r2SCAN+rVV10 run on vacuum-separated ZrO2 (110) slab containing 6 cation planes and constructed from the nonpolar orthorhombic structure (space group Pbcn), Miller indices referred to a 5.0 × 5.6 × 5.2 Å cell, clean surface, symmetry-constrained (remark: the same calculation in HSE06 missed its lab check; the Pbcn crystal isn't quite a minimum; keeps its phase only while its symmetry is held; the k-mesh can miss a band edge) finished: depth of the bulk valence band maximum below the average of the two surface vacuum levels = 6.57 eV
r2SCAN+rVV10 run on self-standing CeO2(100) film of 6 cationic layers derived from the bulk Fm-3m fluorite structure, 1 × (O → 2 F) per face per cell, cell area 29 Å² (remark: the same calculation in HSE06 missed its lab check; the k-mesh can miss a band edge) finished: depth of the bulk valence band maximum below the average of the two surface vacuum levels = 7.99 eV
r2SCAN+rVV10 run on free-standing α-PbO2-type (Pbcn) GeO2(001) slab with 6 cation layers, pristine surface, indexed using lattice parameters 4.3, 5.3 and 4.8 Å (remark: the same calculation in HSE06 missed its lab check; the k-mesh can miss a band edge) finished: depth of the bulk valence band maximum below the average of the two surface vacuum levels = 9.08 eV
r2SCAN+rVV10 run on free-standing (-111) slab of monoclinic (P21/c) HfO2 with 6 cation layers, 2×1 cell, bare faces, 2 yttrium in place of hafnium and 1 oxygen vacancy per 87 Å² cell, dopants in the middle layers (remark: not checked against measurements; the k-mesh can miss a band edge) finished: ionization energy of the surface with the higher vacuum level = 6.85 eV, ionization energy of the surface with the lower vacuum level = 6.64 eV, electron affinity (E_vac − EC), higher-E_vac face = 3.01 eV, E_vac − E_CBM on the side where the vacuum level is lower = 2.79 eV, calculated band gap (counting any surface states) = 3.8 eV